Calculated properties

Formula & Space group & Method & Remark & Result \\
\hline
Ir$_{7}$Os & Fm-3m & HSE06 & - & volume per atom 14.0 Å3/atom \\
Li2PbF6 & P-31m & r2SCAN+rVV10 & doubtful & hole effective mass m$_{h}$* harmonically averaged over directions 5.294 m0 \\